Computed values

ruthenium monosilicide (#221), tensile loading in the [211] direction, uniaxial stress state by DFT-PBEsol (remark: past the first instability in r2SCAN) => true stress at 22.5% elongation 23.6 GPa, true stress at 25% elongation 23.5 GPa, true stress at 27.5% elongation 23.3 GPa, true stress at 30% elongation 22.6 GPa
copper (#225), ordered substitutional alloy with Pd occupying 1/16 of the Cu sites, neutral Cu15Pd cell of space group Im-3m, uniaxial tension along [110], other stress components relaxed by RPBE => true stress at 1% elongation 1.17 GPa, true stress at 2.5% elongation 2.52 GPa, true stress at 5% elongation 3.89 GPa, true stress at 6.2% elongation 4.25 GPa, true stress at 7.5% elongation 4.38 GPa, true stress at 8.8% elongation 4.27 GPa
disilicon dinitride oxide (#36), sinoite-type structure with c < b < a, uniaxial tensile loading along [100], all other stress components relaxed to zero by RPBE => true stress at 15% elongation 39.6 GPa, true stress at 17.5% elongation 45.1 GPa, true stress at 20% elongation 50.0 GPa, true stress at 22.5% elongation 54.2 GPa, true stress at 25% elongation 57.8 GPa, true stress at 27.5% elongation 60.6 GPa
elemental ruthenium (#194), ordered substitutional alloy with Sn occupying 1/16 of the Ru sites, Ru15Sn (P-6m2), uncharged cell, stretched in the [0001] direction with all other strains free to relax by DFT-r2SCAN (remark: run without spin, though a magnetic state lies lower at the highest stress) => true stress at 11.2% elongation 31.4 GPa, true stress at 12.5% elongation 31.1 GPa, true stress at 15% elongation 30.6 GPa, true stress at 17.5% elongation 29.1 GPa
wolfram (#229), ordered substitutional alloy with Pb occupying 1/16 of the W sites, charge-neutral W15Pb cell with Pm-3m symmetry, uniaxial tensile loading along [100], all other stress components relaxed to zero by DFT-PBEsol => true stress at 15% elongation 20.7 GPa, true stress at 17.5% elongation 20.5 GPa, true stress at 20% elongation 16.8 GPa
titanium(III) nitride (#225), ordered substitutional alloy with Cu occupying 1/8 of the Ti sites, Ti7CuN8 (R3m), uncharged cell, stretched in the [100] direction with all other strains free to relax by RPBE (remark: the cell distorts with no load, and only one orientation of that was followed) => true stress at 1% elongation 2.84 GPa, true stress at 2.5% elongation 6.79 GPa, true stress at 5% elongation 12.1 GPa, true stress at 6.2% elongation 13.7 GPa, true stress at 7.5% elongation 14.7 GPa, true stress at 8.2% elongation 14.8 GPa
indium monoarsenide (#216), uniaxial strain εzz, z ⊥ (111), εxx = εyy = εxy = 0 by DFT-r2SCAN => true stress at 18% elongation 9.68 GPa
dinickel silicide (#62), Co2Si prototype, b < a < c setting, [001] tensile loading, other stresses relaxed to zero by DFT-r2SCAN => true stress at 1% elongation 2.41 GPa, true stress at 2.5% elongation 5.64 GPa, true stress at 5% elongation 9.67 GPa, true stress at 7.5% elongation 12.2 GPa, true stress at 10% elongation 13.4 GPa, true stress at 12.5% elongation 14.0 GPa